Formula & Space group & Functional & Energy of formation [eV/atom] & measured \\
\hline
AlFeO6Te & P-31c & r²SCAN+U & -1.92 & - \\
TlMn3S6 & P-3m1 & DFT (r2SCAN) & -0.73 & - \\
Mg3In2S6 & C2/m & DFT (r2SCAN) & -1.21 & - \\
BaGeLi2Se4 & I-42m & DFT (r2SCAN) & -1.34 & - \\
BaUO4 (barium uranate) & Pbcm & DFT (r2SCAN) & -3.44 & formation enthalpy -1997.1 kJ/mol, or -3.4498 eV/atom \\
K2Mg3SiP4 & C222 & DFT (r2SCAN) & -0.69 & - \\
B3Mo2NiW & Cmcm & DFT (r2SCAN) & -0.49 & - \\
cubic perovskite rubidium magnesium fluoride & Pm-3m & rev-vdW-DF2 & -3.41 & - \\
GaMg7 & P4/mmm & r²SCAN+rVV10 & -0.01 & - \\
Sc3MoO6 & Ia-3 & hybrid DFT (HSE06) & -3.21 & - \\
YCuSn2 & Cmcm & DFT (r2SCAN) & -0.40 & - \\
AgPbY & P-62m & DFT (r2SCAN) & -0.50 & - \\
Bi5Cu4S10 & C2/m & DFT (PBEsol) & -0.33 & - \\
cerium zirconate pyrochlore & - & DFT (r2SCAN) & -3.77 & - \\
BaCN2 & R-3c & DFT (r2SCAN) & -0.89 & BaCN2 (phase not stated): formation enthalpy -266.9 kJ/mol \\
La2O2(O2) & C2/m & DFT (r2SCAN) & -3.14 & - \\
Co8Pt3 & C2/m & DFT (r2SCAN) & -0.07 & - \\
CuHg2InSe4 & I-42m & hybrid DFT (HSE06) & -0.45 & - \\
FKNb2O6Sr & Ima2 & DFT (r2SCAN) & -3.11 & - \\
ScGaO3 & P63cm & hybrid DFT (HSE06) & -2.84 & - \\
Al5Ni2Sr & Immm & DFT (r2SCAN) & -0.51 & - \\
BaInO6SbSr & F-43m & DFT (r2SCAN) & -2.39 & - \\
GeScTb & I4/mmm & DFT (r2SCAN) & -0.85 & - \\
GdIr2Si2 & P4/nmm & r²SCAN+rVV10 & -1.11 & - \\